Calculated properties

Formula & Space group & Functional & Remark & Relative energy vs. C2 ordering [meV per atom] \\
\hline
ordered Ta0.5Nb0.5P & P1, #1 & revPBE & doubtful: it includes the strain energy of another functional's geometry & -0.252 \\
Nb3AsP2 & Fdd2, #43 & DFT-LDA & - & 4.651 \\